First-principles data

Compound; Space group; Functional; Remark; Mixing enthalpy with respect to R-3m Sb3Te2 and R-3m Sb3Se2 [meV atom⁻¹]
Sb6Te3Se; Pm; SG4; doubtful: the cells may differ in a second way, such as a distortion that only some of them made, so their differences needn't come from the stated change; 3.199